PBE0-D3(BJ) gives gaseous Cr(PF3)5 a singlet–triplet splitting, E_T − E_S of 31.3 kJ mol⁻¹. PBE0-D3(BJ)//ωB97X-D3(BJ) predicts that gaseous RhCp(CO) has an E(triplet) − E(singlet) of -0.2 kJ mol⁻¹. PBE0-D3(BJ) gives gaseous RuOF4 an energy of the triplet relative to the singlet of 25.7 kJ/mol. PBE0-D3(BJ)//ωB97X-D3(BJ) predicts that gaseous Rh(C2H4)Cp has an E(triplet) − E(singlet) of 26.4 kJ mol⁻¹.